Crystal	Space group	Case	Theory	Remark	E_surf [J m-2]
RbK2I3 (010)	Immm, no. 71	film thickness 10.7 Å	PBEsol	-	0.1
Ba3MgGe2 (010)	Ibam, no. 72	film thickness 7.7 Å	LDA	doubtful: it includes the strain energy of another functional's geometry	0.5